At the HISS level, the Zn2SeTe (010) surface (Cm) (thickness t = 4.1 Å) shows an electron affinity of 2.80 eV.